Ag2ZnGeSeTe3 (Cm)
functional: DFT (PBEsol)
lowest zone-center optical phonon frequency (negative if imaginary): 32.06 cm⁻¹

PNO2F6 (C2/m, no. 12)
functional: rVV10
lowest zone-center optical phonon frequency (negative if imaginary): 37.57 cm⁻¹

CaIr2SiGe (I4mm, no. 107), biaxially strained by +2% in the (100) plane, cell otherwise fixed
functional: PET-OMat-S (machine-learned potential)
lowest zone-center optical phonon frequency (negative if imaginary): 112.4 cm⁻¹

ZrIr2Zn (P4/mmm, no. 123)
functional: HSE12s
lowest zone-center optical phonon frequency (negative if imaginary): 135.6 cm⁻¹

TaNiSi (F-43m, no. 216), biaxially strained by +2% in the (001) plane, cell otherwise fixed
functional: HISS
lowest zone-center optical phonon frequency (negative if imaginary): 226.5 cm⁻¹

SiO2 (P-3m1)
functional: HSE06+D3(BJ)
lowest zone-center optical phonon frequency (negative if imaginary): 575.8 cm⁻¹

Bi2Se3 (R-3c)
functional: DFT (PBEsol)
lowest zone-center optical phonon frequency (negative if imaginary): 28.71 cm⁻¹

In2Al2PAs3 (P3m1, no. 156)
functional: DFT (PBEsol)
lowest zone-center optical phonon frequency (negative if imaginary): 39.77 cm⁻¹